compound & symmetry & system & theory & remark & surface energy σ [J m-2] \\
\hline
MnPd$_3$Ga$_2$ & P4/mmm & (110) face, 6.6 Å thick film & HSE06 & doubtful: it includes the strain energy of another functional's geometry & 0.96 \\